compound & space group & method & remark & v$_{t}$ (polycrystal) [km s⁻¹] & Debye temperature Θ$_{D}$ from the average sound velocity [K] \\
\hline
rhombohedral Ba3 O3 Sr1 & R3m, no. 160 & MACE-MPA-0 (machine-learned potential) & - & 1.613 & 170.2 \\
Hf7ZrV6Fe6W4 & R3m & MACE-MPA-0 (machine-learned potential) & - & 2.290 & 302.8 \\
triclinic Au3 Co4 Cu1 Ni2 Pt6 & P1, no. 1 & EAM (force field) & - & 1.657 & 234.7 \\
YMn3Al2Ga2O12 & C2/m & SevenNet-0 (machine-learned potential) & not the ground state & 4.223 & 651.1 \\
Ba2GeTe4 & P21/m & PBEsol & - & 1.347 & 135.6 \\
La4PdPSe2 & P2/m & HSE06 & - & 2.253 & 246.5 \\
orthorhombic Ag1 Ga1 Sr2 & Amm2, no. 38 & PBEsol & - & 1.605 & 171.8 \\
hexagonal Fe1 Pt5 & P-62m, no. 189 & PBEsol & - & 2.000 & 274.2 \\
orthorhombic Cd1 Hg6 Se4 Te8 Zn5 & Fmm2, no. 42 & PET-MAD-S 1.6 (machine-learned potential) & - & 1.598 & 171.2 \\
orthorhombic Hf1 In2 Ir2 Pd1 Ti2 Zn1 & Amm2, no. 38 & PET-MAD-S 1.6 (machine-learned potential) & - & 2.322 & 300.3 \\
hexagonal Cr1 P1 Ta1 & P-62m, no. 189 & PBEsol & - & 3.319 & 469.5 \\
orthorhombic Co3 Rh1 Sc2 Sn2 & Fmmm, no. 69 & MACE-MPA-0 (machine-learned potential) & - & 2.522 & 337.4 \\
tetragonal Cd2 Ge1 P4 Si1 & I-4, no. 82 & r2SCAN & - & 3.100 & 367.8 \\
orthorhombic Mo10 Ta2 Ti1 W3 & Pmmm, no. 47 & EAM (force field) & - & 3.031 & 400.1 \\
tetragonal Co3 Ni2 Pt1 & I4$_{1}$/amd, no. 141 & PBEsol & - & 3.111 & 460.8 \\
triclinic Ga2 S2 Se1 Te1 Zn1 & P1, no. 1 & PET-OMat-S (machine-learned potential) & - & 2.311 & 260.8 \\
Nb4RuRhAl6 & P-3m1 & HSE06 & - & 3.925 & 523.3 \\
monoclinic La3 Mo2 N6 W1 & C2/m, no. 12 & PET-OMAD-S (machine-learned potential) & - & 2.914 & 397.6 \\
tetragonal Fe2 Mn1 Ni2 & P4/mmm, no. 123 & PBEsol & doubtful: it relaxed to a cell whose proportions differ from the given one's by over 8% & 3.635 & 547.8 \\
monoclinic ordered Hf$_{0.5}$Ti$_{3.5}$Mo$_{3}$ & Pm, no. 6 & PET-MAD-S 1.6 (machine-learned potential) & - & 1.936 & 256.9 \\
monoclinic Cu5 Ni2 Pt4 W1 & Cm, no. 8 & SevenNet-l3i5 (machine-learned potential) & doubtful: it relaxed to a cell whose proportions differ from the given one's by over 8% & 1.933 & 273.6 \\
monoclinic Ge1 O8 Si1 Sr4 & Pc, no. 7 & SevenNet-0+D3(BJ) (machine-learned potential) & - & 3.000 & 407.7 \\
orthorhombic C1 S1 Sc4 Se2 & Cmmm, no. 65 & r2SCAN & - & 3.917 & 493.0 \\
tetragonal Co2 Cu2 Ni1 & I4mm, no. 107 & PBEsol & - & 3.041 & 458.5 \\
trigonal Cu9 Li2 Ni1 & P-3m1, no. 164 & PBEsol & - & 2.373 & 354.5 \\
monoclinic ordered Al$_{1.5}$Ga$_{0.5}$S$_{3}$ & Cm, no. 8 & r2SCAN & - & 3.052 & 348.9 \\
orthorhombic Ag7 Pt1 Zn1 & Imm2, no. 44 & PET-OMat-S (machine-learned potential) & - & 1.565 & 203.8 \\
orthorhombic Ac2 Cl8 Cs1 K1 & Imma, no. 74 & PET-MAD-S 1.6 (machine-learned potential) & - & 1.535 & 160.4 \\
Hf3TiNi2Si4 & Amm2 & r2SCAN & - & 3.413 & 456.4 \\
orthorhombic Ag1 Al4 Au3 O8 & Imm2, no. 44 & SevenNet-l3i5 (machine-learned potential) & - & 2.740 & 405.0 \\
monoclinic Fe1 Mn5 Ni6 & C2/m, no. 12 & MEAM (force field) & - & 2.711 & 399.6 \\
triclinic Co1 Ir3 P4 Sb4 & P1, no. 1 & PET-OMat-S+D3(BJ) (machine-learned potential) & - & 3.016 & 382.1 \\